compound & symmetry & functional & result \\
\hline
Zn$_{13}$Mo & #12 & r²SCAN & plasma frequency 3.58 eV; rms Fermi velocity 5.81 ×10⁵ m/s; resistivity times mean free path 24.0 ×10⁻¹⁶ Ω m²; lowest plasma frequency 3.01 eV; highest plasma frequency 4.35 eV; resistivity times mean free path along best axis 17.1 ×10⁻¹⁶ Ω m² \\
Au$_{2}$Sr$_{6}$N & #14 & r²SCAN & plasma frequency 2.08 eV; rms Fermi velocity 3.25 ×10⁵ m/s; resistivity times mean free path 39.4 ×10⁻¹⁶ Ω m²; lowest plasma frequency 1.93 eV; highest plasma frequency 2.16 eV; resistivity times mean free path along best axis 36.8 ×10⁻¹⁶ Ω m² \\
Zn$_{2}$Au$_{4}$CuMg & #166 & r²SCAN & plasma frequency 7.86 eV; rms Fermi velocity 12.0 ×10⁵ m/s; resistivity times mean free path 9.98 ×10⁻¹⁶ Ω m²; lowest plasma frequency 6.77 eV; highest plasma frequency 8.35 eV; resistivity times mean free path along best axis 9.00 ×10⁻¹⁶ Ω m² \\
CrBeKTe$_{3}$ & #63 & r2SCAN+rVV10 & plasma frequency 1.19 eV; rms Fermi velocity 3.27 ×10⁵ m/s; resistivity times mean free path 122 ×10⁻¹⁶ Ω m²; lowest plasma frequency 0.19 eV; highest plasma frequency 1.59 eV; resistivity times mean free path along best axis 68.1 ×10⁻¹⁶ Ω m² \\
Pd$_{4}$TiZr & #63 & r²SCAN & plasma frequency 2.61 eV; rms Fermi velocity 2.37 ×10⁵ m/s; resistivity times mean free path 20.3 ×10⁻¹⁶ Ω m²; lowest plasma frequency 2.23 eV; highest plasma frequency 3.04 eV; resistivity times mean free path along best axis 17.1 ×10⁻¹⁶ Ω m² \\
Ga$_{2}$In$_{8}$Mg & #65 & r²SCAN & plasma frequency 7.30 eV; rms Fermi velocity 11.2 ×10⁵ m/s; resistivity times mean free path 10.8 ×10⁻¹⁶ Ω m²; lowest plasma frequency 6.90 eV; highest plasma frequency 7.94 eV; resistivity times mean free path along best axis 9.39 ×10⁻¹⁶ Ω m² \\
manganese tetraboride & #71 & r²SCAN & plasma frequency 2.66 eV; rms Fermi velocity 5.97 ×10⁵ m/s; resistivity times mean free path 43.3 ×10⁻¹⁶ Ω m²; lowest plasma frequency 1.57 eV; highest plasma frequency 3.23 eV; resistivity times mean free path along best axis 30.2 ×10⁻¹⁶ Ω m² \\
Pt$_{6}$CrW & #123 & r²SCAN & plasma frequency 3.47 eV; rms Fermi velocity 3.34 ×10⁵ m/s; resistivity times mean free path 15.4 ×10⁻¹⁶ Ω m²; lowest plasma frequency 2.53 eV; highest plasma frequency 3.86 eV; resistivity times mean free path along best axis 12.7 ×10⁻¹⁶ Ω m² \\
WRh2Pt4 & C2/m & r²SCAN & plasma frequency 4.14 eV; rms Fermi velocity 3.56 ×10⁵ m/s; resistivity times mean free path 11.4 ×10⁻¹⁶ Ω m²; lowest plasma frequency 3.80 eV; highest plasma frequency 4.45 eV; resistivity times mean free path along best axis 10.1 ×10⁻¹⁶ Ω m² \\
GaZn$_{6}$CuBa$_{2}$ & #166 & r²SCAN & plasma frequency 3.19 eV; rms Fermi velocity 4.40 ×10⁵ m/s; resistivity times mean free path 22.2 ×10⁻¹⁶ Ω m²; lowest plasma frequency 2.94 eV; highest plasma frequency 3.30 eV; resistivity times mean free path along best axis 21.9 ×10⁻¹⁶ Ω m² \\
Cu$_{6}$Pt$_{2}$Pd & #166 & r²SCAN & plasma frequency 5.39 eV; rms Fermi velocity 6.26 ×10⁵ m/s; resistivity times mean free path 11.5 ×10⁻¹⁶ Ω m²; lowest plasma frequency 4.64 eV; highest plasma frequency 6.63 eV; resistivity times mean free path along best axis 7.05 ×10⁻¹⁶ Ω m² \\
V$_{2}$TaGe$_{6}$ & #21 & r²SCAN & plasma frequency 2.82 eV; rms Fermi velocity 3.49 ×10⁵ m/s; resistivity times mean free path 24.9 ×10⁻¹⁶ Ω m²; lowest plasma frequency 2.66 eV; highest plasma frequency 3.07 eV; resistivity times mean free path along best axis 23.9 ×10⁻¹⁶ Ω m² \\
Pd$_{5}$Ca & #191 & r²SCAN & plasma frequency 4.97 eV; rms Fermi velocity 4.43 ×10⁵ m/s; resistivity times mean free path 9.67 ×10⁻¹⁶ Ω m²; lowest plasma frequency 4.56 eV; highest plasma frequency 5.69 eV; resistivity times mean free path along best axis 6.78 ×10⁻¹⁶ Ω m² \\
WV$_{4}$Ta & #216 & r²SCAN & plasma frequency 3.40 eV; rms Fermi velocity 5.45 ×10⁵ m/s; resistivity times mean free path 24.0 ×10⁻¹⁶ Ω m² \\
Ca3Ni6P5 & Pmmn & r²SCAN & plasma frequency 2.91 eV; rms Fermi velocity 2.74 ×10⁵ m/s; resistivity times mean free path 17.5 ×10⁻¹⁶ Ω m²; lowest plasma frequency 2.00 eV; highest plasma frequency 3.95 eV; resistivity times mean free path along best axis 10.2 ×10⁻¹⁶ Ω m² \\
Sn$_{4}$AgPd$_{3}$Ca$_{2}$ & #115 & r²SCAN & plasma frequency 5.23 eV; rms Fermi velocity 7.25 ×10⁵ m/s; resistivity times mean free path 13.4 ×10⁻¹⁶ Ω m²; lowest plasma frequency 4.11 eV; highest plasma frequency 5.71 eV; resistivity times mean free path along best axis 11.0 ×10⁻¹⁶ Ω m² \\
IrRhZr$_{2}$Ge$_{2}$ & #26 & r²SCAN & plasma frequency 2.91 eV; rms Fermi velocity 3.02 ×10⁵ m/s; resistivity times mean free path 18.3 ×10⁻¹⁶ Ω m²; lowest plasma frequency 2.55 eV; highest plasma frequency 3.32 eV; resistivity times mean free path along best axis 15.2 ×10⁻¹⁶ Ω m² \\
Zn$_{3}$AgSr$_{2}$ & #8 & r²SCAN & plasma frequency 3.56 eV; rms Fermi velocity 4.22 ×10⁵ m/s; resistivity times mean free path 19.1 ×10⁻¹⁶ Ω m²; lowest plasma frequency 3.18 eV; highest plasma frequency 4.10 eV; resistivity times mean free path along best axis 17.5 ×10⁻¹⁶ Ω m² \\
Pd8AuAs2 & C2/m & r²SCAN & plasma frequency 3.80 eV; rms Fermi velocity 4.61 ×10⁵ m/s; resistivity times mean free path 16.9 ×10⁻¹⁶ Ω m²; lowest plasma frequency 3.67 eV; highest plasma frequency 4.01 eV; resistivity times mean free path along best axis 15.0 ×10⁻¹⁶ Ω m² \\
WCe$_{2}$N$_{4}$ & #139 & r²SCAN & plasma frequency 1.59 eV; rms Fermi velocity 1.45 ×10⁵ m/s; resistivity times mean free path 40.5 ×10⁻¹⁶ Ω m²; lowest plasma frequency 1.53 eV; highest plasma frequency 1.70 eV; resistivity times mean free path along best axis 36.4 ×10⁻¹⁶ Ω m² \\
LaRh2Sb2 & P4/nmm & r²SCAN & plasma frequency 3.50 eV; rms Fermi velocity 4.18 ×10⁵ m/s; resistivity times mean free path 18.2 ×10⁻¹⁶ Ω m²; lowest plasma frequency 2.26 eV; highest plasma frequency 3.97 eV; resistivity times mean free path along best axis 14.4 ×10⁻¹⁶ Ω m² \\
Zn$_{4}$AuAg & #12 & r²SCAN & plasma frequency 8.39 eV; rms Fermi velocity 14.1 ×10⁵ m/s; resistivity times mean free path 10.2 ×10⁻¹⁶ Ω m²; lowest plasma frequency 8.15 eV; highest plasma frequency 8.52 eV; resistivity times mean free path along best axis 9.89 ×10⁻¹⁶ Ω m² \\
YbPuGe2O7 & C2 & r2SCAN+U & plasma frequency 0.23 eV; rms Fermi velocity 0.21 ×10⁵ m/s; resistivity times mean free path 214 ×10⁻¹⁶ Ω m²; lowest plasma frequency 0.11 eV; highest plasma frequency 0.36 eV; resistivity times mean free path along best axis 94.7 ×10⁻¹⁶ Ω m² \\
Zn$_{3}$IrNi$_{2}$ & #164 & r²SCAN & plasma frequency 4.69 eV; rms Fermi velocity 7.40 ×10⁵ m/s; resistivity times mean free path 17.4 ×10⁻¹⁶ Ω m²; lowest plasma frequency 4.24 eV; highest plasma frequency 4.90 eV; resistivity times mean free path along best axis 16.2 ×10⁻¹⁶ Ω m² \\